| Compound | Space group | System | Theory | Remark | Result |
|---|---|---|---|---|---|
| amorphous TiO2 with 4.1 OH per 100 Å² of surface | - | reaction O-[C3H9Si]* + MoCl5 → O-MoCl4* + [C3H9Si]Cl at a full inhibitor layer of (dimethylamino)trimethylsilane (bound by SiMe3(NMe2) + H* → SiC3H9* + C2H7N; 3.4 per nm²), 1.46 nm² cell | optB88-vdW//r2SCAN+rVV10 | not checked against measurements; a surface atom is drawn up, over an unknown barrier; an unconfirmed saddle; one patch of a glass that a learned potential made; other bonds change too | transition-state energy (relative to the separated reactants) 0.24 eV; activation barrier (from the adsorbed state) 0.95 eV |
| gas-phase dissociation Rh(allyl)(CO) → Rh(CO) + allyl | - | - | PBE0-D3(BJ)//ωB97X-D3(BJ) | not checked against measurements | bond dissociation energy at 0 K 2.81 eV |
| V_O near the HfO2/Si(001) interface | - | 0.3 Å into the amorphous HfO2 from interface 1, the upper (001) face of Si against HfO2, total charge +1, reaction: H in the O vacancy → the vacancy + H on a nearby anion | r2SCAN + transition-state theory with a kT/h prefactor | one path at one site in one model; not checked against measurements | log10 of the zero-point-corrected forward rate per second (at 125 °C) -10.8; log10 of the zero-point-corrected forward rate per second (at 400 °C) -0.9; log10 of the zero-point-corrected reverse rate per second (at 125 °C) -10.4; log10 of the zero-point-corrected reverse rate per second (at 400 °C) -0.6 |
| diamond cubic Si | Fd-3m | substitutional Pd, net spin 1 μB at charge +1 and 0 μB at charge 0 | HISS | the spin is unsure; a lower electronic state was found; such values missed their lab check | vertical emission energy if radiative (electron capture at charge +1) 0.73 eV; vertical photoionization energy (electron release from charge 0) 1.15 eV; vertical emission energy if radiative (hole capture at charge 0) 0.27 eV; vertical photoionization energy (hole release from charge +1) 0.69 eV |
| gaseous W(CO)4(NCMe) | - | name: (acetonitrile)tetracarbonyltungsten | ωB97M-V without VV10//ωB97X-D3(BJ) | not checked against measurements | mean static electronic polarizability 23.0 Å³ |
| amorphous HfOF2 | - | reaction Hf* + F* + SiBr4(g) → HfBr* + SiFBr3(g) at a top Hf atom (originally bonded to 6 F), 1.39 nm² cell | ωB97M-V//r2SCAN+rVV10 | not checked against measurements; one site of one small amorphous model | reaction energy of the ligand's uptake -0.27 eV |
| surface obtained from clean α-Al2O3(0001) by exchanging 0.7 O/nm² for 2 Br apiece | - | 1.37 nm² cell | r2SCAN+rVV10 | - | highest occupied level of the slab (relative to vacuum) -6.87 eV; lowest unoccupied level of the slab (relative to vacuum) -2.67 eV |
| an O vacancy near the interface of orthorhombic Hf0.5Zr0.5O2(100) on amorphous SiO2 | - | 1.8 Å into the orthorhombic Hf0.5Zr0.5O2 from interface 2, total charge +1, reaction: H in the O vacancy → the vacancy + H on a nearby anion | HSE06 + transition-state theory with a kT/h prefactor | one path at one site in one model; an end point may not be fully relaxed; may include a change elsewhere in the stack; not checked against measurements | log10 of the zero-point-corrected reverse rate per second (at 125 °C) 2.7; log10 of the zero-point-corrected reverse rate per second (at 400 °C) 7.1 |
| F on O's site in amorphous In-Ga-Zn oxide (In:Ga:Zn = 1:1:2) | - | at an O site originally bonded to In at 2.04 Å, Zn at 2.07 Å, Zn at 2.10 Å, In at 2.17 Å | DFT-r2SCAN | a learned potential made the glass; not checked against measurements; one site in one model | reaction energy of filling the O vacancy (negative if favourable) (from ½F2, charge 0 when empty and +1 when filled, Fermi level at the conduction band minimum) -3.87 eV; reaction energy of filling the O vacancy (negative if favourable) (from ½F2, charge +2 when empty and +1 when filled, Fermi level at the conduction band minimum) -4.64 eV |
| α-quartz SiO2 | P3221 | interstitial Li, charge +1 | DFT-r2SCAN | - | Bader charge of O (mean over 4 atoms 2.0 Å from the defect's centre) -1.63 e; Bader charge of Si (mean over 2 atoms 2.6 Å from the defect's centre) 3.23 e; Bader charge of Si (mean over 2 atoms 2.9 Å from the defect's centre) 3.23 e; Bader charge of O (mean over 2 atoms 3.0 Å from the defect's centre) -1.62 e; Bader charge of Si (mean over 2 atoms 3.2 Å from the defect's centre) 3.23 e; Bader charge of O (mean over 3 atoms 3.4 Å from the defect's centre) -1.62 e |
| the reaction CHNH* → CNH* + H* on Si-terminated IrSi(011) (axes b < a < c) | - | - | harmonic transition-state theory on optB88-vdW//rev-vdW-DF2 | the same calculation in rev-vdW-DF2 missed its lab check on barriers | log10 of the forward rate constant in s⁻¹ (200 °C) 1.6; log10 of the forward rate constant in s⁻¹ (300 °C) 3.7; log10 of the forward rate constant in s⁻¹ (400 °C) 5.1; log10 of the backward rate constant in s⁻¹ (300 °C, per site at unit coverages) 6.9 |
| gaseous Al(CH3)3 | - | - | RPBE//r2SCAN+rVV10 | only r2SCAN+rVV10 has a lab check's verdict | dimerisation energy (per dimer, negative if bound) -0.45 eV |
| rutile GeO2 | P42/mnm | interstitial Si, in the growth that favours it most, with chemical potentials relative to the elements of -3.61 eV for Si | r2SCAN with HSE06 band edges | a lower state may be missing; an unsure finite-size correction; not checked against measurements | formation energy with Fermi level at valence band top (charge +4) -5.07 eV; formation energy with Fermi level at valence band top (charge +3) -1.99 eV; formation energy with Fermi level in mid gap 2.44 eV |
| pristine TiN(100) | - | surface Ti atom (bonded to 5 N, and to F of the adsorbate; 0.1 Å below the adsorbate-free surface's top heavy atom; one of 2 alike) beside intact adsorbed BF3, coverage 0.86 per nm² | r2SCAN+rVV10 | - | shortest bond length Ti-N 2.02 Å; longest bond length Ti-N 2.23 Å; bond length Ti-F (to the adsorbate) 2.17 Å |
| amorphous InGaZnO_x (In/Ga/Zn molar ratio 2/3/1) | - | O atom (bonded to 2 Ga and 1 Zn; 2.67 Å from the defect) at an O vacancy holding one H (charge -1; as H on metal; the missing O was bonded to 1 In and 2 Ga; nearest metals Ga at 1.8 Å, Ga at 1.8 Å, In at 2.1 Å, Ga at 3.6 Å and Ga at 3.6 Å) | DFT-r2SCAN | not checked against measurements; a learned potential made the glass; it may ionize in a larger cell; metals trap two of the electrons, and in HSE06 such forms are almost never as stable as charge +1; without the cell's charged background, about 0.2 eV higher per unit of positive charge; with the core hole its sign may differ | initial-state O 1s binding-energy shift (relative to its element's mean in the defect-free film) -0.13 eV; initial-state O 1s binding-energy shift (relative to the same atom without the defect) -0.21 eV |
| gas-phase reaction As(NiPr2)3 → AsH(NiPr2)2 + iPrN=CMe2 | - | - | transition-state theory on ωB97M(2)//PBE0-D3(BJ) | not checked against measurements | log10 of the high-pressure rate constant in s⁻¹ (200 °C) -15.6; log10 of the high-pressure rate constant in s⁻¹ (300 °C) -10.5; log10 of the high-pressure rate constant in s⁻¹ (400 °C) -6.9 |